Simulation summary

Q: What does BEEF-vdW give for a (001)-oriented surface of tetragonal ZrNiSi (#139) (12.9 Å film)?
A: The D(E) averaged from about 0.2 eV below to about 0.2 eV above EF is 0.619 states/eV per atom.

Task: estimate the PBEsol result for Al substituting for Ge (4-fold site) in Ca2Ir4CuGe3 (C222) (1 in 9).
Answer: substitution energy E_sub -0.21 eV

Task: estimate the PBEsol result for a (001)-oriented surface of orthorhombic BiFeO3 (8.1 Å film) (remark: not the ground state).
Answer: γ_surf 0.76 J m⁻²

Q: What does r2SCAN give for a (11-20)-oriented surface of rhombohedral Zr6AlO (#148) (8.4 Å film)?
A: The average distance from each atom to its closest neighbor is 2.327 Å, the slab thickness between the outermost nuclei is 7.348 Å and the minimum atomic pair distance r_min is 2.123 Å.

Task: estimate the optB88-vdW result for a (010)-oriented surface of monoclinic Y2RhSn (#11) (3.9 Å film) (remark: doubtful: it includes the strain energy of another functional's geometry).
Answer: γ_surf 1.18 J m⁻²

Q: What does SOGGA give for a (100)-oriented surface of tetragonal YScGa (#129) (12.7 Å film)?
A: The work function Φ is 3.00 eV.

Task: estimate the HSE12s result for a film, in (10-10) orientation, of Co2Ni2Cu (about 8 Å thick (on the ordered crystal's own axes), with Pt for the outermost Ni) (remark: doubtful).
Answer: work function Φ 4.14 eV

Q: What does LDA+SOC give for a (001)-oriented surface of orthorhombic Hf2N (#58) (9.6 Å film) (remark: doubtful: it includes the strain energy of another functional's geometry)?
A: The γ_surf is 2.72 J m⁻².

Task: estimate the PET-OMat-S (machine-learned potential) result for orthorhombic Hf3ZrMn2GaSb2 (#38) (remark: not the ground state).
Answer: Voigt–Reuss–Hill shear modulus 26.20 GPa, polycrystalline Young's modulus (Hill) 71.83 GPa, frequency of the highest optical mode at Γ in the computed cell 274.9 cm-1, Poisson's ratio νH in the Hill approximation 0.371, longitudinal sound velocity vl (polycrystalline) 3.685 km s⁻¹ and polycrystalline transverse sound velocity 1.669 km s⁻¹

Task: estimate the BEEF-vdW result for Zr4C2NO (Cmmm).
Answer: D(E) averaged from about 0.4 eV below to about 0.4 eV above EF 0.293 states/eV per atom, Voigt–Reuss–Hill shear modulus 146.8 GPa, polycrystalline Young's modulus (Hill) 360.4 GPa, Poisson's ratio νH in the Hill approximation 0.227, longitudinal sound velocity vl (polycrystalline) 7.787 km s⁻¹ and polycrystalline transverse sound velocity 4.626 km s⁻¹

Q: What does r²SCAN+SOC give for a substitutional Cd impurity at the Ag site in monoclinic La2AgP2O (#12) (1 in 6)?
A: The substitution energy E_sub is 0.53 eV.

Q: What does PBEsol give for a neutral Al-on-Mg antisite (site 3 of 3) in Mg3GaAlN4 (Cc) (36-atom cell)?
A: The mean radial displacement of the defect's first coordination shell (positive outward) is -0.050 Å and the largest atomic shift in the host crystal is 0.249 Å.

Q: What does MACE-MPA-0 (machine-learned potential) give for a (11-20)-oriented surface of hexagonal Mn4AuC2As (#187) (4.4 Å film)?
A: The γ_surf is 1.59 J m⁻².

Q: What does HSEsol+SOC give for the (11-20) surface of BaSiF6 (R-3m) (7.2 Å film)?
A: The calculated band gap is 9.23 eV.

Q: What does r2SCAN give for tetragonal MgPd2Ga (#123)?
A: The D(E) averaged from about 0.4 eV below to about 0.4 eV above EF is 0.377 states/eV per atom.

Q: What does r2SCAN give for monoclinic ZnHg4Se2Te3 (#8)?
A: The calculated band gap is 0.00 eV.

Task: estimate the r2SCAN result for Pd substituting for Ag (next to 3 In and 6 Sr) in SrAgIn (P31m) (1 in 9).
Answer: substitution energy E_sub -0.77 eV

Q: What does optB88-vdW give for a (0001)-oriented surface of hexagonal Ca3Sn (#194) (5.6 Å film)?
A: The work function Φ is 3.11 eV.

Q: What does r2SCAN give for Sc2SiO5 (I41/amd)?
A: The length of lattice vector a is 5.598 Å, the length of lattice vector c is 12.74 Å, the crystallographic density Dx is 3.293 g/cc, the average distance from each atom to its closest neighbor is 1.818 Å and the average distance from Si to its 4 nearest neighbors is 1.638 Å.
In experiments on Sc2SiO5 (C2/c), the density is 3.49 g/cm³.

Q: What does HSE06 give for tetragonal Hf4MnRh3 (#123) (remark: doubtful: it includes the strain energy of another functional's geometry)?
A: The E_form is -0.66 eV/atom.

Q: What does PBEsol give for a (100)-oriented surface of tetragonal SrMg2Rh2 (#127) (3.9 Å film)?
A: The work function Φ is 3.09 eV.

Task: estimate the HSE06 result for a (10-10)-oriented surface of hexagonal Ca3PdAl3Ge2 (#189) (6.0 Å film).
Answer: work function Φ 3.41 eV

Task: estimate the PBEsol result for triclinic AgLiCdSiSeS3 (#1).
Answer: volume per atom 21.7 Å3/atom

Q: What does r2SCAN give for rhombohedral Hf2V3Co (#166)?
A: The length of lattice vector a is 5.096 Å and the length of lattice vector c is 12.35 Å.

Q: What does HSEsol give for a (110)-oriented surface of orthorhombic PbClBr (#62) (3.9 Å film)?
A: The calculated band gap is 4.11 eV.

Task: estimate the HSE06 result for a (100)-oriented surface of tetragonal CaIrCoSi2 (#119) (5.9 Å film).
Answer: work function Φ 4.23 eV

Q: What does r2SCAN give for a (101)-oriented surface of tetragonal ordered CoGe0.2Si0.8 (#83) (9.7 Å film)?
A: The D(E) averaged from about 0.2 eV below to about 0.2 eV above EF is 0.656 states/eV per atom.

Task: estimate the GAM result for a (11-20)-oriented surface of hexagonal YNi2Ga (#194) (10.2 Å film).
Answer: D(E) averaged from about 0.2 eV below to about 0.2 eV above EF 0.699 states/eV per atom

Q: What does LDA give for InBiS2 (C2/m)?
A: The calculated band gap is 0.00 eV.

Task: estimate the r2SCAN result for a (010)-oriented surface of monoclinic LiPoO2Br (#11) (8.2 Å film).
Answer: CBM depth below vacuum 3.48 eV

Task: estimate the v2-sregTM result for a (100)-oriented surface of orthorhombic NiTi (#62) (10.2 Å film).
Answer: D(E) averaged from about 0.2 eV below to about 0.2 eV above EF 1.035 states/eV per atom

Q: What does r2SCAN give for a (0001)-oriented surface of ilmenite-type CoTiO3 (9.2 Å film)?
A: The work function Φ is 4.59 eV.